{"compound": "BaRh5P3", "space_group": "Cmcm", "method": "DFT-r2SCAN", "modulus of rigidity (G) [GPa]": 63, "Young's modulus (Y) [GPa]": 168}
{"compound": "C14 zirconium dialuminide", "space_group": "P63/mmc", "method": "DFT-r2SCAN", "modulus of rigidity (G) [GPa]": 99.3, "Young's modulus (Y) [GPa]": 234}